α-cristobalite SiO2(101) surface with 4.9 single silanol groups per nm², C atom (in C9H27N3Sn; bonded to 3 H and N; one of 6 alike) of reacted Sn(iPr)(NMe2)3 (turned into C9H27N3Sn (with H2 from the slab, on O)), 0.61 nm⁻² coverage | HSE06 ΔSCF on r2SCAN+rVV10 geometries (remark: its lab check passed, but had no case like this; other products may be lower) | C 1s BE (vs. E_vac of the adsorbate-free surface, one-point calibration to experiment): 291.84 eV